Computed values

| crystal | system | method | remark | result |
|---|---|---|---|---|
| alpha-germanium | point defect Pd_Ge, net spin 0 μB at charge 0 and 1 μB at charge -1 | HSE | the spin is unsure | configuration-coordinate difference ΔQ between the q = 0 and q = -1 equilibrium geometries 5.90 amu^½ Å; largest atomic displacement between the 0 and -1 charge states 0.22 Å |
| zinc blende ZnS | stress-free | RPA@r2SCAN on r2SCAN+rVV10 geometries | not checked against measurements | energy referenced to the wurtzite polymorph -2.8 meV per formula unit |